Simulation summary

r²SCAN gives an O atom (bonded to 3 Ga; 3.12 Å from the defect) at an O vacancy holding one H (charge -1; as H on metal; the missing O was bonded to 2 Ga and 1 Zn; nearest metals Zn at 1.9 Å, Ga at 2.0 Å, Ga at 2.7 Å, Ga at 3.2 Å and In at 3.4 Å) in amorphous InGaZnO_x (In/Ga/Zn molar ratio 1/3/2) (remark: such values missed their lab check; a learned potential made the glass; metals trap two of the electrons, and in HSE06 such forms are almost never as stable as charge +1) a ¹⁷O QCC (C_Q) of 5.11 MHz and an electric field gradient asymmetry parameter of 0.14.